Computed values

formula  space group  system  method  result
BaCuGa  P2$_1$3  -  DFT (r2SCAN)  mass density 5.84 g cm⁻³; decomposition energy (negative if stable) -11 meV atom⁻¹; cohesive energy of the solid 3.26 eV/atom; density of states at the Fermi level 0.24 per eV per atom
ScWMo$_2$  P4/nmm  -  DFT (r2SCAN)  mass density 9.95 g cm⁻³; decomposition energy (negative if stable) 21 meV atom⁻¹; cohesive energy of the solid 5.79 eV/atom; density of states at the Fermi level 0.53 per eV per atom
(102)-oriented TbCuTeS surface  P2$_1$/c  -  DFT (r2SCAN)  specific surface energy 0.54 J/m^2
YB$_3$O$_6$  P1  -  DFT (r2SCAN)  mass density 3.15 g cm⁻³; decomposition energy (negative if stable) 35 meV atom⁻¹; cohesive energy of the solid 6.91 eV/atom
Cs2TaF7  P1  -  DFT (r2SCAN)  average volume per atom 19.4 Å^3/atom
(20-1)-oriented La$_4$Ga$_2$O$_9$ surface  P2$_1$/c  -  DFT (r2SCAN)  specific surface energy 1.02 J/m^2
BaLaPd4GeSi3  P4/mmm  (001) surface  DFT (r2SCAN)  specific surface energy 0.81 J/m^2
monoclinic AuFe3MnN4  Cm, monoclinic  -  DFT (r2SCAN)  net magnetization 0.00 μB/atom